{"compound": "CoRu7", "space_group": "Fm-3m", "method": "DFT-HSE06", "incompressibility [GPa]": 346}
{"compound": "chromium diarsenide", "space_group": "No. 187", "method": "MS2", "cell volume per atom [Å3/atom]": 17}
{"compound": "barium ruthenium arsenide (BaRuAs)", "space_group": "No. 129", "method": "OFR2", "electronic DOS in a window of about ±0.2 eV centered on the Fermi energy [states/eV per atom]": 0.674}
{"compound": "strontium bismuth oxide (SrBi₂O₄)", "space_group": "No. 12", "method": "r2SCAN+D3(BJ)", "computed band gap [eV]": 3.1}
{"compound": "intermetallic PtPd₂", "space_group": "No. 164", "method": "DFT-r2SCAN", "electronic DOS in a window of about ±0.2 eV centered on the Fermi energy [states/eV per atom]": 1.883, "mean magnitude of the group velocity on the Fermi surface [10⁵ m/s]": 3.062, "direction-averaged Drude plasma frequency [eV]": 7.195, "basal-plane Drude plasma energy ħω_p [eV]": 7.322, "ħω_p,c [eV]": 6.933, "(ρλ)_avg over directions [10⁻¹⁶ Ω m²]": 4.876}
{"compound": "intermetallic Ir₅Al₃", "space_group": "No. 65", "system": "with the lattice vectors of Pt₅Al₃", "method": "v2-sregTM", "electronic DOS in a window of about ±0.2 eV centered on the Fermi energy [states/eV per atom]": 0.815}
{"compound": "BeCd2O3", "space_group": "Imm2", "method": "DFT-r2SCAN", "calculated density [g/cc]": 6.322, "nearest-neighbor distance averaged over all atoms [Å]": 1.835, "a-axis lattice constant [Å]": 3.137, "b-axis length [Å]": 9.850, "lattice parameter c [Å]": 4.791, "average Cd-site bond length (4 nearest neighbors) [Å]": 2.186}
{"compound": "β-brass (CuZn)", "space_group": "No. 221", "method": "DFT-PBEsol", "electronic DOS in a window of about ±0.4 eV centered on the Fermi energy [states/eV per atom]": 0.240, "highest Γ-point phonon frequency of the simulation cell [cm-1]": 236.1}
{"compound": "intermetallic ZrCo₄Sn", "space_group": "No. 216", "method": "MACE-MPA-0 (machine-learned potential)", "lowest zone-centre optic mode frequency (negative when imaginary) [cm-1]": 94.71}
{"compound": "RhNi7", "space_group": "Fm-3m", "method": "DFT-r2SCAN", "lowest zone-centre optic mode frequency (negative when imaginary) [cm-1]": 125.8}
{"compound": "intermetallic VRuRhZn", "space_group": "No. 216", "method": "MACE-MPA-0 (machine-learned potential)", "longitudinal sound speed in the polycrystalline material [km/s]": 5.688, "aggregate shear-wave velocity V_S [km/s]": 2.709, "θ_D^el [K]": 379.9}
{"compound": "SnCd₅S₄Se₂", "space_group": "No. 164", "system": "with the lattice vectors of Pb₅SnS₄Se₂", "method": "HISS", "computed smallest valence-to-conduction band gap at the same k-point [eV]": 1.264}